Calculations on aluminium telluride (Imm2, orthorhombic) with r2SCAN+rVV10 with independent particles and HSE06's gap, at long wavelengths yield a long-wavelength birefringence in the independent-particle approximation of 0.084 and a static refractive index in the independent-particle approximation of 2.68. Calculations on K2Ag2US4 (C2/m) with r2SCAN with independent particles and HSE06's gap, at long wavelengths yield a long-wavelength birefringence in the independent-particle approximation of 0.178 and a static refractive index in the independent-particle approximation of 2.23. Calculations on Nb2V4O9 (P-3c1) with r2SCAN+U with independent particles and r2SCAN+U's gap, at long wavelengths yield a long-wavelength birefringence in the independent-particle approximation of 0.239 and a static refractive index in the independent-particle approximation of 3.06. With r2SCAN with independent particles and HSE06's gap, at long wavelengths, we obtain for Si₃O₂F₆ (C2/c, monoclinic) a long-wavelength birefringence in the independent-particle approximation of 0.269 and a static refractive index in the independent-particle approximation of 1.47. Calculations on Dy₉S₈F₁₁ (C2/m, monoclinic) with r2SCAN+rVV10 with independent particles and HSE06's gap, at long wavelengths yield a long-wavelength birefringence in the independent-particle approximation of 0.179 and a static refractive index in the independent-particle approximation of 2.27. With r2SCAN+U with independent particles and r2SCAN+U's gap, at long wavelengths, we obtain for barium cuprate (Cmcm, orthorhombic) a long-wavelength birefringence in the independent-particle approximation of 0.814 and a static refractive index in the independent-particle approximation of 2.36. Calculations on Cu₂CdGeO₄ (P2/m, monoclinic) with r2SCAN with independent particles and HSE06's gap, at long wavelengths yield a long-wavelength birefringence in the independent-particle approximation of 0.196 and a static refractive index in the independent-particle approximation of 2.18. Calculations on LaTcO₅ (Cc, monoclinic) with r2SCAN with independent particles and HSE06's gap, at long wavelengths yield a long-wavelength birefringence in the independent-particle approximation of 0.339 and a static refractive index in the independent-particle approximation of 2.33. Calculations on La3TiO6 (Cmc21) with r2SCAN+U with independent particles and r2SCAN+U's gap, at long wavelengths yield a long-wavelength birefringence in the independent-particle approximation of 0.075 and a static refractive index in the independent-particle approximation of 2.16. With r2SCAN+U with independent particles and r2SCAN+U's gap, at long wavelengths, we obtain for LiYVWO₆ (P4₂/n, tetragonal) a long-wavelength birefringence in the independent-particle approximation of 0.030 and a static refractive index in the independent-particle approximation of 2.48. Calculations on ordered Hg₀.₅Cd₀.₅Te (P-4m2, tetragonal) with r2SCAN+rVV10 with independent particles and HSE06's gap, at long wavelengths yield a long-wavelength birefringence in the independent-particle approximation of 0.015 and a static refractive index in the independent-particle approximation of 3.10. Calculations on Ga5As5H5I2BrCl2 (Pmn21) with r2SCAN with independent particles and HSE06's gap, at long wavelengths yield a long-wavelength birefringence in the independent-particle approximation of 0.182 and a static refractive index in the independent-particle approximation of 2.31. Calculations on MnTcO₃ (Pnma, orthorhombic) with r2SCAN+U with independent particles and r2SCAN+U's gap, at long wavelengths yield a long-wavelength birefringence in the independent-particle approximation of 0.360 and a static refractive index in the independent-particle approximation of 2.88. With r2SCAN with independent particles and HSE06's gap, at long wavelengths, we obtain for LiLaInNbN₄ (I-4, tetragonal) a long-wavelength birefringence in the independent-particle approximation of 0.153 and a static refractive index in the independent-particle approximation of 2.56. With r2SCAN with independent particles and HSE06's gap, at long wavelengths, we obtain for Ag₂MgO₄ (I4₁/a, tetragonal) a long-wavelength birefringence in the independent-particle approximation of 0.318 and a static refractive index in the independent-particle approximation of 2.80. With r2SCAN+U with independent particles and r2SCAN+U's gap, at long wavelengths, we obtain for LaMoO₄ (C2/c, monoclinic) a long-wavelength birefringence in the independent-particle approximation of 0.100 and a static refractive index in the independent-particle approximation of 2.29. With r2SCAN with independent particles and HSE06's gap, at long wavelengths, we obtain for Zn₂Sn₃Te₅ (R3m, rhombohedral) a long-wavelength birefringence in the independent-particle approximation of 0.177 and a static refractive index in the independent-particle approximation of 4.21. With r2SCAN+U with independent particles and r2SCAN+U's gap, at long wavelengths, we obtain for Ca₂FeOsO₆ (Pna2₁, orthorhombic) a long-wavelength birefringence in the independent-particle approximation of 0.171 and a static refractive index in the independent-particle approximation of 2.65. Calculations on Ca₂CrRuO₆ (P2₁/c, monoclinic) with r2SCAN+U with independent particles and r2SCAN+U's gap, at long wavelengths yield a long-wavelength birefringence in the independent-particle approximation of 0.042 and a static refractive index in the independent-particle approximation of 2.92. Calculations on La₃RhO₇ (Cmcm, orthorhombic) with an independent-particle absorption spectrum (r2SCAN, shifted to HSE06's gap) yield a long-wavelength birefringence in the independent-particle approximation of 0.127, a polarization-dependent absorption edge shift of 0.03 eV, a static refractive index in the independent-particle approximation of 2.67, a high-frequency dielectric constant ε∞ in the independent-particle approximation of 7.15, a theoretical maximum solar cell efficiency for a film 50 nm thick of 14.6 % and a computed offset of the absorption edge above Eg of 0.26 eV.